DFT results

According to r²SCAN-D4/SMD//B3LYP-D4, F⁻-induced rupture of the Si–Si bond in the model silicon cluster Si(OH)3-SiH3 in water with NH4⁺ present (3 additional explicit water molecules, 1 M preassociated etchant, associative pathway) (remark: this method missed its lab check) has an activation free energy at 25 °C (largest rise from the reactants or any earlier minimum) of 55.1 kJ/mol and a common logarithm of the transition-state theory (TST) rate per bond per second with 1 molar pre-associated etchant at 25 °C of 3.1.

According to r²SCAN, chlorine substituting for oxygen in amorphous gallium zinc oxide with Ga:Zn = 1:2 (site: O, original coordination: 4 Zn (1.90, 1.92, 1.95, 2.04 Å)) (remark: a learned potential made the glass; not checked against measurements; one site in one model; includes a lasting rearrangement of the glass) has a ΔE for filling V_O with ½Cl2 (q = 0 → +1, E_F = E_CBM, negative if favorable) of -2.08 eV and a ΔE for filling V_O with ½Cl2 (q = +2 → +1, E_F = E_CBM, negative if favorable) of -2.32 eV.

According to r²SCAN, interstitial B in amorphous WN (inserted into the largest voids, then relaxed, average over sites) (remark: a learned potential made the glass) has a net atomic charge of B from Bader analysis, saddle point of the easiest hop of 1.36 e, a volume enclosed by the zero-flux surfaces around B at the lowest-barrier hop's saddle point of 4.1 Å^3, a magnetic moment of B at the saddle point of the jump with the lowest migration barrier of 0.0 μ_B and a NN distance of B (saddle point, lowest-barrier hop) of 1.42 Å.

According to rev-vdW-DF2, the reaction CHCHCHCCCHO* → CCHCHCCCHO* + H* on Ir(211) (remark: not checked against measurements) has an energy of reaction with all species adsorbed separately of -0.35 eV.